SnPbCd8Se2Te8 [Cmmm] by DFT-PBEsol => density 7.385 g/cm³, mean distance to the nearest neighbour 2.957 Å, lattice constant a 5.996 Å, lattice constant b 30.09 Å, lattice constant c 5.991 Å, mean distance from Sn to its 6 nearest neighbours 3.009 Å
Hf8Al2C3N3 [P-3m1], neutral antisite nitrogen on the carbon sublattice (N(C)) (site 1 of 2), cell size N_atoms = 48 by MGGAC => density of states within about 0.4 eV of the Fermi level 0.257 states/eV per atom
RbScTe2 [P6_3/mmc] by GAM => hole mass (harmonic mean over directions) 0.358 m_e
ikunolite (Bi4S3) [R-3m] by r2SCAN+D3(BJ)-ATM => density of states within about 0.4 eV of the Fermi level 0.172 states/eV per atom
Mg14YSn [P-6m2], neutral magnesium vacancy (V(Mg)) (next to 10 Mg and 2 Y), cell size N_atoms = 32 by DFT (r2SCAN) => density of states within about 0.4 eV of the Fermi level 0.495 states/eV per atom
HfZrNbN3 [P-6m2], neutral zirconium vacancy (V(Zr)), vs. pure elements, 48 atoms/cell by MS1 (remark: doubtful: it includes the strain energy of another functional's geometry) => defect formation energy 3.08 eV
CoNi3GeSi3 [Pmm2] by r2SCAN+rVV10 => density of states within about 0.4 eV of the Fermi level 0.213 states/eV per atom
Ti4In2C [I41/amd], (001) surface, 6.4 Å film by DFT (r2SCAN) => mean distance to the nearest neighbour 2.323 Å, distance between the film's outermost nuclei 4.242 Å, shortest distance between two atoms 2.039 Å